Computed values

We ran r2SCAN+rVV10 on trigonal YAsOCl [P-3m1, No. 164] and found that its net magnetic moment μ is 0.0 μ_B/atom.
When orthorhombic La3SmAl2 [Pmc2_1, No. 26] is calculated with DFT-r2SCAN, the ρ is 5.70 g cm⁻³, the signed distance to the hull of all other phases (positive above) is 22 meV atom⁻¹ and the N(E_F) is 0.91 per eV per atom.
When U3Pd2Ga9 [Immm] (no spin) is calculated with DFT-r2SCAN, the ρ is 10.32 g cm⁻³, the crystal binding energy relative to isolated atoms is 3.79 eV per atom and the N(E_F) is 1.443 per eV per atom.
When rhombohedral NaYS2 [R-3m, No. 166] is calculated with DFT-PBE, the shear modulus G is 29.6 GPa and the Young's modulus is 73 GPa.
We ran DFT-r2SCAN on tetragonal KRh2Te2 [I4/mmm, No. 139] and found that its site magnetic moment (max.) is 0.38 μ_B, its magnetization is 0.08 T, its absolute spin polarisation at the Fermi level is 21 % and its energy change from FM to the most stable non-FM ordering is 0.0 meV per magnetic atom.
We ran DFT-r2SCAN on orthorhombic Cs2PtTe2 [Immm, No. 71] and found that its net magnetic moment μ is 0.0 μ_B/atom.
When monoclinic BeMn(OH)4 [P2_1, No. 4] is calculated with DFT-PBE, the site magnetic moment (max.) is 3.96 μ_B, the magnetization is 0.00 T and the energy change from FM to the most stable non-FM ordering is -4 meV per magnetic atom.
We ran DFT-r2SCAN on alpha-HC(NH2)2SnI3 [Amm2] and found that its enthalpy of formation is -0.4 eV per atom.
When cubic CsCe3Br10 [Fm-3m, No. 225] is calculated with r2SCAN+U, the ρ is 4.87 g cm⁻³ and the signed distance to the hull of all other phases (positive above) is 37 meV atom⁻¹.
When GdB2C [Cmmm] is calculated with DFT-r2SCAN, the cell volume per atom is 11 Å³ per atom.
We ran DFT-HSE06 on rhombohedral NiCrO3 [R3c, No. 161] and found that its computed band-gap energy is 0.0 eV.
When tetragonal KEu2BiO [P4/mmm, No. 123] is calculated with DFT-r2SCAN, the site magnetic moment (max.) is 6.73 μ_B, the magnetization is 1.23 T, the absolute spin polarisation at the Fermi level is 98 % and the energy change from FM to the most stable non-FM ordering is 4 meV per magnetic atom.
When rhombohedral Th3GeO4 [R-3m, No. 166] is calculated with DFT-r2SCAN, the ρ is 9.65 g cm⁻³ and the crystal binding energy relative to isolated atoms is 7.41 eV per atom.
We ran DFT-r2SCAN on monoclinic FeAuF4 [C2/m, No. 12] and found that its magnetic polarization (J = μ_0M) from r2SCAN is 0.00 T.
We ran r2SCAN+rVV10 on K2GdF5 [I4mm] and found that its site magnetic moment (max.) is 6.77 μ_B, its magnetization is 0.36 T and its energy change from FM to the most stable non-FM ordering is 0.0 meV per magnetic atom.
When orthorhombic Sr3Ni2O5 [Immm, No. 71] is calculated with r2SCAN+U, the cell volume per atom is 14 Å³ per atom.
When tetragonal InGaSiS4 [I-4, No. 82] is calculated with DFT-HSE06, the computed lowest direct bandgap is 2.77 eV.
We ran r2SCAN+rVV10 on rhombohedral CsCa2InBr6 [R3, No. 146] and found that its ρ is 3.81 g cm⁻³, its signed distance to the hull of all other phases (positive above) is 23 meV atom⁻¹ and its crystal binding energy relative to isolated atoms is 3.62 eV per atom.
We ran r2SCAN+rVV10 on tetragonal RbAgTe [P4/nmm, No. 129] and found that its computed band-gap energy is 1.3 eV.
We ran DFT-HSE06 on trigonal LiBeBN2 [P3m1, No. 156] and found that its computed lowest direct bandgap is 7.27 eV.
We ran DFT-r2SCAN on hexagonal SrZnGe [P6_3/mmc, No. 194] and found that its enthalpy of formation is -0.6 eV per atom.
We ran r2SCAN+rVV10 on BiCdO2I [Cmcm] and found that its cell volume per atom is 21 Å³ per atom.
When orthorhombic LuY2Mg3Cu3 [Amm2, No. 38] is calculated with DFT-r2SCAN, the B_0 is 65 GPa.
We ran DFT-r2SCAN on orthorhombic RaSiN2 [Cmce, No. 64] and found that its enthalpy of formation is -1.3 eV per atom.
We ran DFT-r2SCAN on orthorhombic Cr3ReO7F [Amm2, No. 38] and found that its ρ is 6.39 g cm⁻³, its signed distance to the hull of all other phases (positive above) is 25 meV atom⁻¹ and its crystal binding energy relative to isolated atoms is 5.49 eV per atom.
When Sr2Cr(BO3)2 [C2/m] is calculated with a learned potential, quasi-harmonic to first order, on a structure that the potential relaxed and DFT didn't, the MLIP-predicted CLTE at T = 300 K, averaged over the three axes is 14.5 ppm/K, the average coefficient of linear thermal expansion between 300 and 1000 K from a machine-learned interatomic potential is 15.7 ppm/K, the MLIP-predicted mode-averaged Gruneisen parameter at T = 300 K is 1.53 and the MLIP-predicted isochoric thermal pressure coefficient at 300 K is 3.68 MPa/K.
When rhombohedral Rh5Cu2Ga3 [R-3m, No. 166] is calculated with DFT-r2SCAN, the cell volume per atom is 13 Å³ per atom.
When orthorhombic Li2Mn2(SO4)3 [Fmm2, No. 42] (element: Li) is calculated with r2SCAN+U, the average binding energy of the Li atoms is 4.80 eV per atom, the average voltage for full Li extraction is 4.80 V, the volume change upon lithium uptake relative to the lithium-free structure is 6.8 % and the V_avg for complete Li removal is 4.80 V.
We ran r2SCAN+rVV10 on trigonal Cs2LiLaBr6 [P-3m1, No. 164] and found that its ρ is 4.17 g cm⁻³, its signed distance to the hull of all other phases (positive above) is 38 meV atom⁻¹ and its crystal binding energy relative to isolated atoms is 3.71 eV per atom. In the lab, Cs2LiLaBr6 (elpasolite, Fm-3m) shows a density of 4.2 g/cm³ (single crystal, Ce-doped).
When TiMo6Mn [I4/mmm] is calculated with DFT-r2SCAN, the computed band-gap energy is 0.0 eV.
We ran DFT-r2SCAN on monoclinic Cd2AsCl2 [P2_1/c, No. 14] and found that its shear modulus G is 15 GPa and its Young's modulus is 38 GPa.
When trigonal Co2Ga2Se2S3 [P-3m1, No. 164] is calculated with DFT-r2SCAN, the cell volume per atom is 20 Å³ per atom.